{"formula": "fragmentation of Ir(211)-bound SiH2OC(CF3)(CHC(CF3)(O)) into SiH2 and hexafluoroacetylacetonate (hfac) adsorbates", "case": "hfac: hexafluoroacetylacetonate", "xc": "harmonic transition-state theory on rev-vdW-DF2", "remark": "this method missed its lab check on barriers", "log10 of the reverse rate constant in s⁻¹ at 300 °C, per site at unit coverages": 2.1}
{"formula": "the reaction Al(N(CH3)2)3* + TiCl4* → Al(N(CH3)2)3Cl* + TiCl3* on Al-terminated γ-TiAl(110)", "xc": "harmonic transition-state theory on RPBE//rev-vdW-DF2", "remark": "may include the slab's own magnetism", "log10 of the reverse rate constant in s⁻¹ at 300 °C, per site at unit coverages": 7.4}